DFT results

Compound & Case & Method & Remark & Result \\
\hline
clean surface of InGaZnO$_4$ in the amorphous phase & surface Zn atom (bonded to 3 O, and to Cl of the adsorbate; 1.5 Å below the adsorbate-free surface's top heavy atom) beside reacted Cl2 (split into Cl (on Zn) and Cl (on O and Zn)), surface concentration Γ = 0.86 nm⁻² & r²SCAN on r²SCAN+rVV10 geometries & one small patch, and a learned potential made the glass; other products may be lower & ground-state partial charge on Zn from Bader analysis 1.26 e; Bader charge of Zn with the core hole (hole charge included) 1.85 e \\
hydroxylated w-ZnO(0001) with a bridging OH coverage of 5.6 nm⁻² & Zn atom (in HOZn; bonded to O, and to 2 O of the surface) of the adsorbed product of the step O-ZnEt* + H2O → O-Zn(OH)* + C2H6 (earlier: ZnEt2 binds at O-H and loses Et as C2H6), surface concentration Γ = 0.92 nm⁻² & r²SCAN on r²SCAN+rVV10 geometries & the slab has an unscreened polarization field; the product may have lower forms & ground-state partial charge on Zn from Bader analysis 1.20 e; Bader charge of Zn with the core hole (hole charge included) 1.77 e; gain in QTAIM electron population of the adsorbate due to the core hole (exaggerates the charge transfer) 0.39 \\